First-principles data

Within r²SCAN ΔSCF on HSE06 geometries, a Si atom (bonded to 2 O at 1.63 Å and 2 N at 1.71 to 1.78 Å; bonded to the added O; 4.1 Å into the amorphous Si4O5N2 from the interface) at a Si dangling bond (backed by two N and one O) with added OH (charge 0; 4.2 Å into the amorphous Si4O5N2 from the interface) in a stack of (001)Si/Si$_{4}$O$_{5}$N$_{2}$ structure (remark: atoms' shifts narrowly missed their lab check; one small model of the interface; the frozen core made Si's shifts 12% too large in test molecules; includes this model's interface dipole) is found to have a BE(Si 2p) − mean BE(Si 2p inside defect-free Si) of 3.57 eV.
P substituting for Si (P$_{Si}$) in HfSiO$_{4}$ (hafnium silicate) (space group I4$_{1}$/amd) (charge -1, atom: Si with 4 O at 1.67 to 1.71 Å and 1 P at 2.31 Å, 2.3 Å from the defect) was studied in PBEsol ΔSCF on r²SCAN geometries (remark: such values missed their lab check; the frozen core may make Si's shifts 10 to 20% too large), where its Si 2p BE shift vs. pristine crystal equals -0.58 eV.
Within r²SCAN ΔSCF on HSE06 geometries, a Si atom (bonded to 3 Si at 2.34 to 2.36 Å and 1 Ge at 2.37 Å; 4.9 Å from the defect's centre; 7.6 Å into the Si0.75Ge0.25 from the interface) at interstitial H (charge +1; 6.8 Å into the Si0.75Ge0.25 from the interface) in a stack of SiO2 on Si0.75Ge0.25(001) strained to Si (remark: atoms' shifts narrowly missed their lab check; one small model of the interface; the alloy is an ordered stand-in; the frozen core made Si's shifts 12% too large in test molecules) is found to have a ΔBE (Si 2p, same atom, with defect minus without) of 0.25 eV.
A Si atom (bonded to 3 O at 1.66 to 1.70 Å and 1 Si at 2.39 Å; 1.5 Å from the defect's centre; 1.9 Å into the amorphous SiO2 from the interface) at an O vacancy (charge 0; 3.1 Å into the amorphous SiO2 from the interface) in a stack of SiO$_{2}$ layer on the 4H-SiC(11$\bar{2}$0) surface was studied in PBEsol ΔSCF on HSE06 geometries (remark: atoms' shifts narrowly missed their lab check; one small model of the interface; the frozen core made Si's shifts 12% too large in test molecules), where its ΔBE (Si 2p, same atom, with defect minus without) equals -0.57 eV, its Si 2p initial-state shift referenced to the same atom without the defect equals -0.15 eV and its final-state contribution to the Si 2p core-level shift relative to the same atom without the defect equals -0.42 eV.
A Si atom (bonded to 3 O at 1.66 to 1.69 Å and 1 Zr at 3.09 Å; 1.4 Å from the defect's centre; 0.2 Å into the amorphous SiO2 from the SiO2/Hf0.5Zr0.5O2 interface nearest the channel's lower face) at an O vacancy (charge 0; 0.9 Å into the amorphous Hf0.5Zr0.5O2 from the SiO2/Hf0.5Zr0.5O2 interface nearest the channel's lower face) in a stack of Hf$_{0.5}$Zr$_{0.5}$O$_{2}$/SiO$_{2}$/(001) Si heterostructure was studied in r²SCAN ΔSCF on HSE06 geometries (remark: atoms' shifts narrowly missed their lab check; one small model of the interface; a final state kept from drawing electrons into an empty level; the frozen core made Si's shifts 12% too large in test molecules; includes this model's interface dipole), where its BE(Si 2p) − mean BE(Si 2p inside defect-free Si) equals 2.28 eV.
Within r²SCAN ΔSCF, a N–N defect pair (N$_{C}$–N$_{C}$) in 4H-silicon carbide (space group P6$_{3}$mc) (4H polytype, charge 0, on the C site with 4 Si at 1.89 Å and the C site with 4 Si at 1.88 to 1.90 Å, atom: Si with 2 C at 1.84 Å, 1 N at 1.86 Å and 3 Si at 2.40 to 2.58 Å, 1.9 Å from the defect) (remark: such values missed their lab check; the frozen core may make Si's shifts 10 to 20% too large) is found to have a Si 2p binding energy shift with respect to the corresponding site in the pristine bulk of -0.35 eV, a Si 2p XPS chemical shift vs. the mean of all silicon sites in the defect-free crystal of -0.36 eV, an initial-state component of the silicon 2p XPS chemical shift, referenced to the same crystallographic site in the defect-free host of -0.02 eV and a screening contribution to the Si 2p binding-energy shift with respect to the corresponding site in the pristine crystal of -0.33 eV.
Within PBEsol ΔSCF on HSE06 geometries, a Si atom (bonded to 3 Si at 2.36 to 2.43 Å; 2.1 Å from the defect's centre; 7.5 Å into the Si from the other interface) at a Si vacancy (charge -2; 7.5 Å into the Si from the interface) in a stack of Si$_{0.75}$Ge$_{0.25}$ grown pseudomorphically on Si(001) (remark: atoms' shifts narrowly missed their lab check; one small model of the interface; the frozen core made Si's shifts 12% too large in test molecules; includes this model's interface dipole) is found to have a Si 2p BE shift (reference: mean line position inside defect-free Si$_{0.75}$Ge$_{0.25}$) of -0.80 eV, a Si 2p ΔBE (initial-state part, ref. mean BE inside Si$_{0.75}$Ge$_{0.25}$ without the defect) of -0.64 eV and a final-state contribution to the Si 2p binding-energy shift relative to the mean line inside defect-free Si$_{0.75}$Ge$_{0.25}$ of -0.16 eV.
Within PBEsol ΔSCF on HSE06 geometries, a Si atom (bonded to 3 N at 1.64 to 1.71 Å; 1.9 Å from the defect's centre; 4.5 Å into the amorphous Si3N4 from the interface at the N face (000-1) of GaN) at an N vacancy (charge +3; 5.3 Å into the amorphous Si3N4 from the interface at the N face (000-1) of GaN) in a stack of Si$_{3}$N$_{4}$/GaN system (polar GaN orientations) (remark: atoms' shifts narrowly missed their lab check; one small model of the interface; includes a wider rearrangement of the stack; the frozen core made Si's shifts 12% too large in test molecules) is found to have a ΔE$_{B}$(Si 2p) referenced to the average line position inside the a-Si$_{3}$N$_{4}$ layer without the defect of 0.85 eV, a Si 2p ΔBE (initial-state part, ref. mean BE inside a-Si$_{3}$N$_{4}$ without the defect) of 1.23 eV and a final-state contribution to the Si 2p core-level shift relative to the mean line inside defect-free amorphous Si$_{3}$N$_{4}$ of -0.38 eV.
Within HSE06 ΔSCF, a Si atom (bonded to 4 Si at 2.36 to 2.42 Å; 2.4 Å from the defect's centre; 1.5 Å into the Si from the interface) at a Si vacancy (charge -1; spin moment 1 μB; 0.9 Å into the Si from the interface) in a stack of (111)Si/SiO$_{2}$ structure (remark: atoms' shifts narrowly missed their lab check; one small model of the interface; the mean of any spin-split line; the carrier is trapped on other atoms nearby; the frozen core made Si's shifts 12% too large in test molecules) is found to have a ΔBE (Si 2p, same atom, with defect minus without) of -0.40 eV.
Within r²SCAN ΔSCF on HSE06 geometries, a Si atom (bonded to 1 F at 1.65 Å, 1 N at 1.76 Å and 2 Si at 2.35 to 2.42 Å; bonded to the added F; 1.1 Å into the Si from the interface) at an N vacancy with added 2 F (charge +1; 0.2 Å into the Si from the interface) in a stack of (001)Si/Si$_{3}$N$_{4}$ structure (remark: atoms' shifts narrowly missed their lab check; one small model of the interface; the frozen core made Si's shifts 12% too large in test molecules) is found to have a ΔBE (Si 2p, same atom, with defect minus without) of 0.65 eV.
A Si atom (bonded to 1 P at 2.29 Å and 3 Si at 2.35 to 2.40 Å; bonded to the added P; 1.8 Å into the Si0.5Ge0.5 from the Si0.5Ge0.5/SiO2 interface at the channel's upper face) at a Si dangling bond (backed by one Ge, one O and one Si) with P in place of the Si (charge 0; 0.5 Å into the Si0.5Ge0.5 from the Si0.5Ge0.5/SiO2 interface at the channel's upper face) in a stack of HfO$_{2}$/SiO$_{2}$ on (001) Si$_{0.5}$Ge$_{0.5}$ coherently strained to silicon was studied in HSE06 ΔSCF (remark: atoms' shifts narrowly missed their lab check; one small model of the interface; the alloy is an ordered stand-in; the frozen core made Si's shifts 12% too large in test molecules), where its Si 2p BE shift (reference: mean line position inside defect-free Si$_{0.5}$Ge$_{0.5}$) equals 0.08 eV.
Within PBEsol ΔSCF on HSE06 geometries, a Si atom (bonded to 3 O at 1.62 to 1.65 Å and 1 Si at 2.58 Å; 1.3 Å from the defect's centre; 1.2 Å into the amorphous SiO2 from the interface) at an O vacancy (charge 0; 0.7 Å into the amorphous SiO2 from the interface) in a stack of SiO2 on Si0.5Ge0.5(001) strained to Si (remark: atoms' shifts narrowly missed their lab check; one small model of the interface; the alloy is an ordered stand-in; the frozen core made Si's shifts 12% too large in test molecules; includes this model's interface dipole) is found to have a Si 2p BE shift (reference: mean line position inside defect-free Si$_{0.5}$Ge$_{0.5}$) of 2.62 eV, a Si 2p ΔBE (initial-state part, ref. mean BE inside Si$_{0.5}$Ge$_{0.5}$ without the defect) of 1.61 eV and a final-state contribution to the Si 2p binding-energy shift relative to the mean line inside defect-free Si$_{0.5}$Ge$_{0.5}$ of 1.01 eV.
Li on Ga's site next to Si on Ga's site in beta-Ga2O3 (space group C2/m) (charge -1, on the Ga site with 4 O at 1.84 to 1.87 Å and the Ga site with 6 O at 1.94 to 2.07 Å, atom: Si with 4 O at 1.61 to 1.68 Å, part of the defect) was studied in PBEsol ΔSCF on r²SCAN geometries (remark: such values missed their lab check; the frozen core may make Si's shifts 10 to 20% too large), where its Si 2p core-level shift with respect to Si_Ga in the +1 charge state equals -0.81 eV.
Within PBEsol ΔSCF on r²SCAN geometries, a Si–O defect pair (Si$_{B}$–O$_{N}$) in h-boron nitride (at the measured lattice, charge 0, atom: Si with 2 N at 1.75 Å and 1 O at 1.91 Å, part of the defect) (remark: such values missed their lab check; the frozen core may make Si's shifts 10 to 20% too large) is found to have a Si 2p core-level shift with respect to Si_B in the +1 charge state of -2.38 eV.
Within PBEsol ΔSCF on r²SCAN geometries, S on O's site next to Si on Hf's site in monoclinic HfO2 (space group P21/c) (charge 0, on the O site with 4 Hf at 2.14 to 2.25 Å, atom: Si with 4 O at 1.67 to 1.84 Å and 1 S at 2.20 Å, part of the defect) (remark: such values missed their lab check; the frozen core may make Si's shifts 10 to 20% too large) is found to have a Si 2p core-level shift with respect to Si_Hf in the 0 charge state of -0.28 eV.
A Si atom (bonded to 1 H at 1.48 Å, 2 Si at 2.35 Å and 1 Ge at 2.39 Å; bonded to the added H; 1.5 Å into the Si0.75Ge0.25 from the Si0.75Ge0.25/SiO2 interface at the channel's upper face) at a Si vacancy with added 2 H (charge 0; 2.5 Å into the Si0.75Ge0.25 from the Si0.75Ge0.25/SiO2 interface at the channel's upper face) in a stack of HfO$_{2}$/SiO$_{2}$ on (001) Si$_{0.75}$Ge$_{0.25}$ coherently strained to silicon was studied in PBEsol ΔSCF on HSE06 geometries (remark: atoms' shifts narrowly missed their lab check; one small model of the interface; the alloy is an ordered stand-in; the frozen core made Si's shifts 12% too large in test molecules), where its Si 2p BE shift (reference: mean line position inside defect-free Si$_{0.75}$Ge$_{0.25}$) equals -0.24 eV, its Si 2p ΔBE (initial-state part, ref. mean BE inside Si$_{0.75}$Ge$_{0.25}$ without the defect) equals -0.51 eV and its final-state contribution to the Si 2p binding-energy shift relative to the mean line inside defect-free Si$_{0.75}$Ge$_{0.25}$ equals 0.27 eV.